Q: What does DFT-r2SCAN give for an O atom (bonded to 1 Ga and 2 Zn; 2.37 Å from the defect) at interstitial H (charge +1; as a hydroxyl; nearest metals In at 2.6 Å, In at 2.7 Å, Zn at 2.8 Å, Zn at 3.0 Å and In at 3.1 Å) in a-InGaZnO4 (low density, 5.53 g/cc) (remark: such values missed their lab check; a learned potential made the glass)?
A: The nuclear quadrupole coupling constant C_Q of ¹⁷O is 4.98 MHz and the asymmetry parameter of the nuclear quadrupole interaction is 0.04.